DFT results

[DFT-r2SCAN] GaLiS2 (space group I-42d): splitting between the lowest and next conduction bands at the conduction band minimum = 0.29 eV, minimum VB1–VB2 splitting over states near the VBM = 0.10 eV, smallest principal effective mass of holes = 0.79 m_e, largest principal effective mass of holes = 1.10 m_e, depth of the highest opposite-spin valence state below the valence band maximum = 0.00 eV, splitting between the top two valence bands at the VBM = 0.18 eV
[DFT-r2SCAN] MgPd4Cd3 (space group I4/mmm): compression modulus = 123 GPa
[the study of a defect (r2SCAN, against HSE06's band edges, with one trapped carrier's self-interaction removed)] BaSr2BiBr3 (space group P4/mmm), interstitial H: defect formation enthalpy at mid-gap E_F under the growth conditions most favourable to the defect = 1.02 eV
[DFT-r2SCAN] Pd5TaHf3 (space group P4/nmm): calculated density = 13.33 g/cc, signed distance to the hull of all other phases (positive above) = 23 meV per atom, E_coh = 5.97 eV atom⁻¹, electronic density of states at the Fermi level N(E_F) = 0.59 per eV per atom